- COS on the bare tungsten (110) surface, associative (non-dissociative) adsorption at 0.88 nm⁻²: vdW-DF2 (remark: at best metastable, as a reacted form is lower in r2SCAN+rVV10) minimum C-W distance between adsorbate C and surface W 2.13 Å